Calculated properties

At the HISS level, interstitial O in amorphous InGaZnO4 of low density (5.53 g/cm³) (at a site where it rests at charge 0 as a peroxide ion, with O bonded to Ga at 1.87 Å, Zn at 1.95 Å, and O bonded to Zn at 1.96 Å, Zn at 2.19 Å) (remark: a learned potential made the glass; not checked against measurements, and a related check on crystals missed; one site in one model; includes a lasting rearrangement of the glass) shows a transition level below conduction band (0/-2) of 1.99 eV and a transition level above valence band (0/-2) of 1.57 eV.